DFT results

r2SCAN with HSE06 band edges gives an O_{N} center in ordered In0.5Al0.5N (Pmc21, orthorhombic) (2b position, fractional coordinates 0.5, 0.37, 0.15) a transition level above valence band (+1/0) of 2.48 eV and a transition level below conduction band (+1/0) of 0.03 eV.
r2SCAN+rVV10 predicts that a Sr2Ca2As2O(110) slab (I4/mmm, tetragonal) (terminated by a half layer of Ca over Sr2As2O, from the bulk band edges) has an ionization potential of 2.56 eV.
DFT (r2SCAN) gives a Cu2RuO5(001) slab (C2/m, monoclinic) (terminated by O over Ru) a surface energy of 0.46 J/m².
DFT (r2SCAN) predicts that a Va_{S}⁰ center in ferroelectric Sn2P2S6 (2a position, fractional coordinates 0.56, 0.23, 0.96, sulfur-rich environment) has a unrelaxed formation energy of 1.49 eV and a change of net moment of 0.0 μB.
DFT (r2SCAN) gives a Cr3GaN(001) slab (P-4m2, tetragonal) (terminated by CrGa over Cr) a work function of 4.22 eV.
r2SCAN+rVV10 predicts that an AgGaTe2(101) slab (I-42d, tetragonal) (terminated by Ag over Te, from the bulk band edges) has an ionization potential of 5.02 eV.
r2SCAN with HSE06 band edges predicts that a N_{O} center in Sn(SO3)2 (P21/c, monoclinic) (at (0.37, 0.65, 0.58), Wyckoff 4e, for the growth condition that minimizes the defect's E_f) has a formation energy with Fermi level at valence band top (charge +1) of 2.00 eV, a formation energy with Fermi level at valence band top (charge 0) of 2.90 eV and a formation energy with Fermi level at valence band top (charge -1) of 5.42 eV.
DD-RSH-CAM gives a Va_{Te} center in chalcopyrite AgAlTe2 a transition level above valence band (+2/0) of 0.64 eV, a transition level below conduction band (+2/0) of 1.85 eV, a transition level above valence band (0/-1) of 1.26 eV, a transition level below conduction band (0/-1) of 1.23 eV, a transition level above valence band (-1/-2) of 1.77 eV and a transition level below conduction band (-1/-2) of 0.73 eV.
hybrid DFT (HSE06) predicts that a P_{N} center in wurtzite AlN (P63mc, hexagonal) (remark: further charges may be stable) has a transition level above valence band (+1/0) of 0.95 eV and a transition level below conduction band (+1/0) of 4.65 eV.
hybrid DFT (HSE06) gives the Hf_{Zr}–Nb_{Zr} complex in baddeleyite (ZrO2) a binding energy (positive if they attract) (Fermi level at the host's own trapped hole's level) of 0.01 eV, a binding energy (positive if they attract) (Fermi level at mid-gap) of 0.01 eV, a binding energy (positive if they attract) (Fermi level at the conduction band's bottom) of 0.01 eV and a binding energy (positive if they attract) (between neutral defects) of 0.00 eV.
hybrid DFT (HSE06) predicts that the Na_{Zn}–Va_{S} complex in sphalerite (ZnS) has a transition level above valence band (+1/-1) of 1.91 eV and a transition level below conduction band (+1/-1) of 1.47 eV.
hybrid DFT (HSE06) predicts that a Mg_{In} center in In2TeO6 (P321, trigonal) (crystallographic site 3f, (x, y, z) = (0.71, 0, 0.5)) (remark: further charges may be stable) has a transition level above valence band (0/-1) of 0.93 eV and a transition level below conduction band (0/-1) of 2.16 eV.
DFT (r2SCAN) gives an isolated Ba solute atom in YCu2 (Imma, orthorhombic) (remark: it replaces Y; with a chemical potential of -0.45 eV for the replaced atom) a heat of solution from its element of 1.14 eV.
DFT (r2SCAN) gives a neutral O vacancy in Sr9Sn3O2 (P-3m1) (O-rich) a formation energy of 6.81 eV.
hybrid DFT (HSE06) gives Be2(AsO4)(OH)·2H2O (P21/c, monoclinic) a theoretical layer band gap of 6.43 eV.
r2SCAN+rVV10 predicts that a C8H10Cl2MnN4O2(100) slab (C2/c, monoclinic) (terminated by H over C) has a tensile surface stress averaged over directions of 0.0 N/m.
r2SCAN with HSE06 band edges predicts that Si on Ga's site in La2GaN3 (C2/c) (in equilibrium with the phases into which the crystal would decompose) has a formation energy with Fermi level in mid gap of -0.50 eV.
DFT (r2SCAN) gives a substitutionally disordered alloy of Cu2Hg0.5Mn0.5SiS4 (Pmn21, orthorhombic) a mixing energy of 1.6 meV/atom, an interaction parameter of 0.052 eV per shared site, a net spin moment of 0.00 μB/atom, a density of 4.54 g/cm³ and a volume above Vegard's law of 0.0 %.
r2SCAN with HSE06 band edges gives a Va_{Zn} center in cubic spinel ZnIn2S4 (remark: further charges may be stable) an emission width at 300 K (hole capture at charge +1) of 0.48 eV.
hybrid DFT (HSE06) predicts that the (110) surface of TiSi2O6 (C2/c) (ending in O over TiO, from the bulk band edges) has an ionization potential of 8.70 eV.
DFT (r2SCAN) predicts that the (110) surface of Cu2In2SeS3 (C2) (ending in Cu over S, from the bulk band edges) has an electron affinity of 4.85 eV.
hybrid DFT (HSE06) gives the (31-2) surface of SrCa4Se5 (C2/m) (ending in SrCa4Se5 over SrCa4Se5, from the bulk band edges) an ionization potential of 5.14 eV.
r2SCAN+rVV10 with HSE06 band edges predicts that an As_{Se} center in CdI2-type ZrSe2 (in the growth limit that most favours this defect) has a formation energy with Fermi level at valence band top (charge +3) of 1.51 eV, a formation energy with Fermi level at valence band top (charge +2) of 1.54 eV and a formation energy with Fermi level at valence band top (charge -1) of 1.71 eV.
hybrid DFT (HSE06) gives the Al_{Si}–Va_{O} complex in ZrSiO4 (I41/amd, tetragonal) (remark: shallow levels aren't counted) a highest stable charge of 2 e and a lowest stable charge of -2 e.